Simulation summary

Crystal  Symmetry  Theory  Compression modulus [GPa]  observed
Pt1 Si6 Y2  Cmce, orthorhombic  r²SCAN  120  -
Bi5As11O23  P1  r²SCAN+rVV10  30  -
O7 Sn3 Sr1  P-1, triclinic  r²SCAN  151  -
lead hafnate  Pnma, orthorhombic  r²SCAN  72  PbHfO3 (orthorhombic perovskite, Pbam): bulk modulus = 142 GPa